Calculated properties

BaS3Te (Pnma) / HSEsol / calculated band gap 2.5 eV
scheelite GdO4V / HSE12s / calculated band gap 4.7 eV
BiAlB2O6 (C2), Ge substituting for Al, 1 in 4 / HSE06 / calculated widest gap near the Fermi level 3.881 eV / calculated gap between filled and empty levels 1.280 eV / net spin moment of the cell 1 μB / largest spin moment on one atom 0.197 μB
CaCuSn (Pnma), Pb substituting for Sn, 1 in 8 / HSE12s / density of states within about 0.4 eV of the Fermi level 0.362 states/eV per atom
Hf3MoV8 (Cm), neutral vanadium vacancy (site 2 of 4), supercell of 36 atoms / HSE06 / density of states within about 0.4 eV of the Fermi level 0.941 states/eV per atom
AuSn5P4 (I4/mmm) / rev-vdW-DF2 / density of states within about 0.2 eV of the Fermi level 0.393 states/eV per atom
N2TeU2(101) (I4/mmm), 7.3 Å thick film / r²SCAN / work function 2.5 eV
HfO4Zr (I4_1md), neutral Zr vacancy, supercell of 48 atoms / r²SCAN / net spin moment of the cell 4 μB / largest spin moment on one atom 0.787 μB